r2SCAN run on oxygen vacancy with added hydrogen near the interface between GeO2 and (001) germanium, 0.4 Å from interface 1 on the amorphous GeO2 side (remark: one site in one model; the passivant doesn't stay bonded at the defect; not checked against measurements) finished: H binding energy, E_F at the center of the Ge band gap, reference interstitial H 5.0 Å into amorphous GeO2, positive when bound = 0.45 eV, H dissociation energy to an interstitial site 5.0 Å into a-GeO2, E_F at the Ge CBM (positive if bound) = 0.55 eV